Computed values

monoclinic gallium(III) oxide, defect pair of interstitial Li and Li at the Ga position (Li$_\text{i}$–Li$_\text{Ga}$), charge 0, spin 1/2, on the Ga site with 4 O at a mean 1.84 Å, about C1 symmetry, nucleus: Ga with 4 O at 1.82 to 1.87 Å, 3.26 Å from the atom with the most spin by DD-PBE0 on HSE06 geometries (remark: a lower, rearranged state exists; the isotropic part lacks core polarization) -> isotropic ⁶⁹Ga hyperfine coupling a -16.0 MHz, axial ⁶⁹Ga hyperfine coupling b (A∥ = a + 2b) 0.48 MHz
gallium(III) nitride, defect pair of a native N interstitial and P at the N position (N$_\text{i}$–P$_\text{N}$), charge 0, spin 1/2, about Cs symmetry, nucleus: Ga with 4 N at 1.90 to 1.94 Å and 1 P at 2.67 Å, 2.67 Å from the atom with the most spin, mean of 2 alike by hybrid DFT (HSE06) (remark: the isotropic part lacks core polarization) -> isotropic ⁶⁹Ga hyperfine coupling a 41.4 MHz, axial ⁶⁹Ga hyperfine coupling b (A∥ = a + 2b) 7.56 MHz
gallium(III) arsenide, defect pair of a Ga-on-As antisite defect and B at the Ga position (GaAs–BGa), charge -1, spin 1/2, about Cs symmetry, nucleus: Ga with 4 As at 2.46 to 2.47 Å, 6.21 Å from the atom with the most spin, mean of 2 alike by PBEsol on HSE06 geometries (remark: the isotropic part lacks core polarization) -> isotropic ⁶⁹Ga hyperfine coupling a 49.4 MHz, axial ⁶⁹Ga hyperfine coupling b (A∥ = a + 2b) 6.71 MHz